{"compound": "ZrTi2B6", "space_group": "R-3m", "system": "on the lattice of Ti2GaB6", "method": "HSE06", "density of states within about 0.2 eV of the Fermi level [states/eV per atom]": 0.108}
{"compound": "Au1 Ba2 O4 Sc1", "space_group": "P4/mmm", "method": "LDA", "lowest optical phonon at the zone centre (negative if imaginary) [cm⁻¹]": 71.16, "mean electronic relative permittivity": 5.037, "long-wavelength refractive index (mean over directions)": 2.244, "birefringence (extraordinary less ordinary index)": 0.159}
{"compound": "Mg7 O8 Sr1", "space_group": "P3m1", "method": "PBEsol", "lowest optical phonon at the zone centre (negative if imaginary) [cm⁻¹]": 103.9, "mean electronic relative permittivity": 3.203, "long-wavelength refractive index (mean over directions)": 1.790, "birefringence (extraordinary less ordinary index)": 0.007}
{"compound": "L11 PtCu", "space_group": "R-3m", "method": "MACE-MPA-0 (machine-learned potential)", "volume [Å³/atom]": 14.0}
{"compound": "Al1 Ga1 Ni1 Ru1", "space_group": "Pmmm", "method": "r2SCAN", "resistivity at 300 K [μΩ cm]": 5.7}
{"compound": "Mo5 Nb2 Ta1", "space_group": "I4/mmm", "method": "PET-OMat-S (machine-learned potential)", "volume [Å³/atom]": 16.6}
{"compound": "S1 Se1 Sn2 Te2", "space_group": "Pm", "method": "r2SCAN+D3(BJ)", "formation energy [eV/atom]": -0.27}
{"compound": "Ag2 Cd1 Ge1 Se3 Te1", "space_group": "Cm", "system": "(010) plane strained biaxially by -0.8%", "method": "PBEsol", "lowest optical phonon at the zone centre (negative if imaginary) [cm⁻¹]": 22.88}
{"compound": "MgO2", "space_group": "Pa-3", "method": "r2SCAN", "volume [Å³/atom]": 9.4}
{"compound": "As2 Sr1", "space_group": "P21/m", "method": "r2SCAN", "formation energy [eV/atom]": -0.91}
{"compound": "Bi1 Li1 Rb2", "space_group": "Cmcm", "method": "HSE06", "volume [Å³/atom]": 41.6}
{"compound": "Cu2 Ge4 Nb1 V1", "space_group": "P4mm", "method": "PET-OMAD-S (machine-learned potential)", "volume [Å³/atom]": 14.3}